Simulation summary

Crystal & Symmetry & Functional & Result \\
\hline
GdTiSi & P4/nmm & r2SCAN & G-modulus 55.5 GPa; Young's modulus E 137 GPa \\
PbMnCl4 & I41/a & r2SCAN+U & net magnetic moment μ 0.00 μB per atom \\
Tl4GeTe3 & I4/mcm & PBE & crystal density 8.26 g cm⁻³; energy relative to competing phases 72 meV/atom; cohesive energy 2.56 eV per atom; DOS(EF) 0.019 per eV per atom \\
Ti4H3 & P-43m & r2SCAN & formation energy per atom -0.28 eV per atom \\